Calculated properties

BaPb3SbSe2Br (space group Immm, No. 71) | DFT-r2SCAN | density: 6.841 g/cm³ | mean distance to the nearest neighbour: 3.088 Å | lattice constant a: 6.384 Å | lattice constant b: 6.612 Å | lattice constant c: 12.87 Å | mean distance from Ba to its 6 nearest neighbours: 3.272 Å
LaTaNbCu2 (space group I-4m2, No. 119) | DFT-r2SCAN | density: 9.155 g/cm³ | mean distance to the nearest neighbour: 2.737 Å | lattice constant a: 3.943 Å | lattice constant c: 12.60 Å | mean distance from the Cu site to its 5 nearest neighbours: 2.682 Å
nickel monoaluminide (NiAl) (space group P2_13, No. 198) | DFT-r2SCAN | density: 5.931 g/cm³ | mean distance to the nearest neighbour: 2.389 Å | lattice constant a: 4.578 Å | mean distance from the Al site to its 13 nearest neighbours: 2.627 Å; vs expt.: NiAl (Pm-3m): density = 5.86 g/cm³
Pb3P4 (space group P-43m, No. 215) | DFT-r2SCAN | density: 6.394 g/cm³ | mean distance to the nearest neighbour: 2.647 Å | lattice constant a: 5.785 Å | mean distance from the Pb site to its 4 nearest neighbours: 2.647 Å
BC8 silicon, under biaxial strain of -2% in the (001) plane | DFT-r2SCAN | density: 2.626 g/cm³ | mean distance to the nearest neighbour: 2.312 Å | shortest distance from Si to its first shell of neighbours: 2.312 Å | longest distance from Si to its first shell of neighbours: 2.377 Å | strain normal to the (001) plane: 0.884 %; vs expt.: Si (Si-III (gamma), cubic, Ia-3): density = 2.559 g/cm³ (metastable, after pressure release)
FeRu3Al4 (space group P4/mmm) | DFT-r2SCAN | density: 7.355 g/cm³ | mean distance to the nearest neighbour: 2.549 Å | lattice constant a: 3.035 Å | lattice constant c: 11.44 Å | mean distance from the Ru site to its 8 nearest neighbours: 2.583 Å
Cd2PbS2Te (space group I-4m2) | DFT-HSE06 | density: 5.388 g/cm³ | mean distance to the nearest neighbour: 2.681 Å | lattice constant a: 4.475 Å | lattice constant c: 19.20 Å | mean distance from the Pb site to its 4 nearest neighbours: 2.849 Å
K2BrCl (space group P-6m2, No. 187) | DFT-r2SCAN | density: 1.919 g/cm³ | mean distance to the nearest neighbour: 3.171 Å | mean distance from Cl to its 5 nearest neighbours: 3.185 Å | mean distance from Br to its 5 nearest neighbours: 3.185 Å
KBeAs (space group P-6m2) | DFT-r2SCAN | density: 3.001 g/cm³ | mean distance to the nearest neighbour: 2.639 Å | lattice constant a: 3.875 Å | lattice constant c: 5.235 Å | mean distance from the K site to its 12 nearest neighbours: 3.443 Å
Mg2Al (space group P63/mmc) | DFT-r2SCAN | density: 2.076 g/cm³ | mean distance to the nearest neighbour: 2.973 Å | lattice constant a: 3.066 Å | lattice constant c: 14.86 Å | mean distance from the Al site to its 12 nearest neighbours: 3.019 Å
YZrAl4 (space group F-43m, No. 216) | DFT-PBEsol | density: 4.303 g/cm³ | mean distance to the nearest neighbour: 2.850 Å | lattice constant a: 7.632 Å | mean distance from the Zr site to its 16 nearest neighbours: 3.199 Å
NbPdPt (space group I4mm) | DFT-r2SCAN | density: 13.58 g/cm³ | mean distance to the nearest neighbour: 2.736 Å | lattice constant a: 3.386 Å | lattice constant c: 8.413 Å | mean distance from the Pt site to its 9 nearest neighbours: 2.767 Å